Calculated properties

rhombohedral BFO, Pb$_{Bi}$, 1-in-6 replacement
functional: HSE06 hybrid DFT
computed widest gap near the Fermi level: 2.804 eV
computed gap between filled and empty levels: 0.306 eV
net spin moment of the cell: 1 μB
largest spin moment on one atom: 4.108 μB

Ta$_{2}$V$_{2}$CN$_{3}$ [Fmm2, orthorhombic]
functional: MACE-MPA-0 (machine-learned potential)
bulk modulus: 293 GPa

octalithium stannate [R$\bar{3}$, rhombohedral], Pb$_{Li}$ (3-fold site), Pb doping level: 12.5%
functional: GGA-PBEsol
lattice constant a: 5.769 Å
lattice constant c: 16.70 Å
mean distance from the doped site to its 3 nearest neighbours: 2.330 Å
change in volume per atom: 22.52 %

ordered Sn$_{0.5}$Si$_{0.5}$O$_{2}$, (010) slab, thickness ≈ 9 Å, indexed as {100} in the underlying tetragonal cell
functional: PW91
ionization potential: 7.9 eV

NaBiS2 [Fdd2], (100) surface, 10.2 Å film
functional: DFT-LDA
electron affinity: 4.1 eV

TiSiC2 [P3m1]
functional: RPBE
remark: doubtful: it includes the strain energy of another functional's geometry
formation energy: -0.1 eV/atom

Ir2Zn11 [I-43m], neutral Ir vacancy, 26-atom cell, Ir-rich
functional: GGA-PBEsol
remark: doubtful
formation energy: 1.7 eV

SnS2, P substituting for S in a sheet, 1 in 24
functional: HSE06 hybrid DFT
remark: doubtful
electron affinity: 5.8 eV

rhombohedral germanium monotelluride, Ge$_{Te}^{0}$, 32-atom supercell at +1.6% equibiaxial strain parallel to (0001), Ge-rich growth conditions
functional: vdW-DF
remark: doubtful: it includes the strain energy of another functional's geometry
formation energy: 1.0 eV

(11$\bar{2}$0)-oriented α-silver aluminum oxide surface, 8.7 Å thick film
functional: GGA-PBEsol
ionization potential: 5.3 eV

(0001)-oriented α-quartz silicon dioxide surface, 10.9 Å thick film
functional: rSCAN
ionization potential: 8.8 eV
measured: SiO2 (amorphous): ionisation energy = 9.4 eV

ordered In$_{0.75}$Ga$_{0.25}$N [Pm, monoclinic], Cd$_{Ga}$, 1-in-4 replacement
functional: DFT-LDA
lattice constant a: 5.583 Å
lattice constant b: 3.447 Å
lattice constant c: 5.946 Å
mean distance from the doped site to its 4 nearest neighbours: 2.226 Å
change in volume per atom: 1.982 %

Si7C [R3]
functional: DFT-LDA
volume: 15 Å³/atom

In$_{2}$AlP$_{2}$Sb [Imm2, orthorhombic]
functional: r2SCAN meta-GGA
lattice constant a: 4.203 Å
lattice constant b: 4.251 Å
lattice constant c: 17.97 Å

(010)-oriented CoAl$_{6}$ surface [Immm, orthorhombic], 7.5 Å thick film
functional: r2SCAN meta-GGA
work function: 4.1 eV

1T-hafnium diselenide, Lu$_{Hf}$, 1-in-9 replacement
functional: PET-OMat-S+D3(BJ) (machine-learned potential)
substitution energy: -0.3 eV